{"formula": "cubic germanium(IV) fluoride", "sg": "I-43m", "xc": "DD-RSH-CAM", "calculated band gap [eV]": 14.0}
{"formula": "Cu2TlAlSe4", "sg": "I-42m", "xc": "PBE0", "calculated band gap [eV]": 1.2}
{"formula": "β′-molybdenum(VI) oxide", "case": "+2% biaxial strain in the (001) plane", "xc": "GGA-PBEsol", "calculated band gap [eV]": 1.2, "measured": "unstrained MoO3 (α): band gap 3.0 eV (approximate, reported values vary from 2.7 to 3.2 eV)"}
{"formula": "monoclinic TiNbSe4 (titanium niobium selenide)", "sg": "P2/m", "xc": "optB88-vdW", "calculated band gap [eV]": 0.0}
{"formula": "Al4Te3SeAt4", "sg": "P1", "xc": "TASK", "calculated band gap [eV]": 2.4}
{"formula": "rhombohedral potassium azide", "sg": "R-3m", "case": "+6.75% shear strain between [1-100] and [11-20]", "xc": "HSE", "calculated band gap [eV]": 5.4}
{"formula": "rhombohedral Hf3MoW2N6 (hafnium molybdenum tungsten nitride)", "sg": "R32", "xc": "AM05", "calculated band gap [eV]": 0.0}
{"formula": "trigonal Au2ZrCl6 (gold zirconium chloride)", "sg": "P-3m1", "xc": "WC", "calculated band gap [eV]": 1.3}
{"formula": "rhombohedral ZnIn2HfO6 (zinc indium hafnium oxide)", "sg": "R3", "xc": "HSE", "calculated band gap [eV]": 3.8}
{"formula": "K3VO4", "sg": "I-42m", "xc": "LC-ωPBE", "calculated band gap [eV]": 10.6}
{"formula": "CsBaBi", "sg": "P4/nmm", "xc": "PBE0+SOC", "calculated band gap [eV]": 1.2}
{"formula": "hexagonal YNiGa intermetallic", "sg": "P-6m2", "xc": "GGA-PBEsol", "calculated band gap [eV]": 0.0}
{"formula": "tetragonal FNaPbTe", "sg": "P4/nmm", "case": "at 6 GPa", "xc": "HSE", "calculated band gap [eV]": 1.7}
{"formula": "cubic Al8AsP7", "sg": "F-43m", "xc": "GGA-PBEsol", "calculated band gap [eV]": 1.3}
{"formula": "trigonal Al3As4N2Sb3", "sg": "P3m1", "xc": "HSE", "calculated band gap [eV]": 0.0}
{"formula": "rhombohedral Al3AsBi4In2", "sg": "R3m", "xc": "HSE12s", "calculated band gap [eV]": 0.0}